Computed values

At the r2SCAN+rVV10 level, initially bare amorphous InGaZnO4, after adsorbing 3.4 HBr per nm² (1.16 nm² cell) (remark: a rebuilt layer, which a real surface needn't reach; from a provisional projection; one patch of a glass that a learned potential made) shows a mean ICOHP of the intact back bonds to Ga, In, Zn before the modification (surface O bonded to 1 H of the added atoms) of -5.16 eV and a mean ICOHP of the intact back bonds to Ga, In, Zn after the modification (surface O bonded to 1 H of the added atoms) of -3.69 eV.